Q: What does r2SCAN+rVV10 give for KN3 (space group R-3m, rhombohedral)?
A: The ε_s is 4.0.
Experimentally, KN3 (I4/mcm) has a static permittivity of 6.9.

Task: estimate the r2SCAN+rVV10 result for NaLiGa2S4 (space group I-4, tetragonal).
Answer: mean atomic volume 21.3 Å³/atom

Q: What does phonons alone in r2SCAN, at 300 K give for YbNiAl4 (space group Cmcm, orthorhombic)?
A: The mean free path of conduction electrons at 300 K with the r2SCAN meta-GGA is 17.8 nm.

Q: What does PBEsol give for BaCN2 (space group R-3m, rhombohedral)?
A: The calculated density is 3.70 g/cm³.
In experiments on BaCN2 (orthorhombic, Pn21a or Pnma), the density is 3.11 g/cm³ (single crystal, X-ray density, X-ray diffraction).

Q: What does r2SCAN give for LiSrAs (space group Pnma)?
A: The DOS effective mass of electrons m_de is 0.65 m_0, the lightest principal electron mass is 0.23 m_0, the electron effective mass in the heaviest direction is 1.32 m_0, the CB to CB+1 separation ΔE at the CBM k-point is 0.50 eV, the m*_DOS,h is 0.57 m_0 and the minimum eigenvalue of the hole effective-mass tensor is 0.29 m_0.

Task: estimate the r2SCAN result for Mg6Ga2Ge (space group P-62m, hexagonal).
Answer: flat-surface solar absorptance 34 %, localised surface plasmon Q factor (−ε_1/ε_2) for 300 nm light 1.71, R(300 nm) 75 %, light transmittance τ_v of a layer of thickness 10 nm under daylight illumination 12 %, difference in %R between polarizations (λ = 300 nm) 0 points and E_p,mid/E_p,max of the three principal plasma energies 0.67

Q: What does r2SCAN, at 300 K with vibrations give for LuFe2B6 (space group Immm)?
A: The r2SCAN volume at 300 K including vibrational effects is 8.80 Å³/atom.

Q: What does r2SCAN give for RhSn (space group Pnma, orthorhombic)?
A: The calculated density is 9.82 g/cm³, the cohesive energy (E_coh) is 4.84 eV atom⁻¹ and the N(E_F) is 0.391 per eV per atom.

Q: What does PBEsol give for SrPt5 (space group P6/mmm)?
A: The twice the first moment of the Eliashberg function α²F(ω) is 46 meV² and the ω_ln is 10.5 meV.

Task: estimate the r2SCAN result for ZrVO3(PO4) (space group R-3, rhombohedral) (remark: without LO-TO splitting).
Answer: highest optical phonon frequency at Γ 1220 cm-1

Task: estimate the r2SCAN result for TeIBr (space group P21/m, monoclinic).
Answer: theoretical electronic band gap 0.75 eV

Q: What does HSE06 give for Sr2SiSeS3 (space group P21, monoclinic)?
A: The theoretical electronic band gap is 4.10 eV.

Task: estimate the r2SCAN+rVV10 result for KLiBe2F6 (space group P42/nnm, tetragonal).
Answer: theoretical smallest direct gap 7.37 eV

Task: estimate the r2SCAN result for Ba2RhSbO6 (space group Fm-3m, cubic).
Answer: formation energy per atom -2.08 eV atom⁻¹

Task: estimate the r2SCAN result for Sr2Sb (space group I4/mmm, tetragonal).
Answer: calculated density 4.35 g/cm³, cohesive energy (E_coh) 3.10 eV atom⁻¹ and N(E_F) 0.282 per eV per atom

Task: estimate the r2SCAN+D4 result for VSbO4 (space group P21/m, monoclinic).
Answer: net magnetic moment μ 0.00 μB/atom